{"compound": "Mg2GeO2S2", "space_group": "Cm", "method": "r2SCAN", "remark": "doubtful: it includes the strain energy of another functional's geometry", "heat of formation [eV atom⁻¹]": -1.69}